Calculated properties

DFT (LDA) run on MoCu5 (P-62m) finished: mean density of states in a window of roughly ±0.2 eV centred on EF = 0.512 states/eV per atom
DFT (PBEsol) run on Ta2CrMn3 (R-3m), FM configuration finished: mean density of states in a window of roughly ±0.2 eV centred on EF = 1.270 states/eV per atom, electron spin polarization in an energy window around EF = 11.82 %, maximum spin magnetic moment on a single atom = 0.892 Bohr magnetons
DFT (PBEsol) run on Sc4SbTe4 (I4/m) finished: mean density of states in a window of roughly ±0.2 eV centred on EF = 0.315 states/eV per atom
HSE12s run on Nb2MoRu (P4/mmm) finished: mean density of states in a window of roughly ±0.2 eV centred on EF = 0.281 states/eV per atom
DFT (PBEsol) run on Y3CoZn2Al3 (P-62m) finished: mean density of states in a window of roughly ±0.2 eV centred on EF = 1.004 states/eV per atom
DFT (PBEsol) run on SrY4Ag5 (P4/mmm) (remark: doubtful) finished: mean density of states in a window of roughly ±0.2 eV centred on EF = 0.697 states/eV per atom
MS-B86bl run on Ta6PdGa (Pm-3) finished: mean density of states in a window of roughly ±0.2 eV centred on EF = 1.402 states/eV per atom
rev-vdW-DF2 run on HfNiC2 (P4/nmm) finished: mean density of states in a window of roughly ±0.2 eV centred on EF = 0.280 states/eV per atom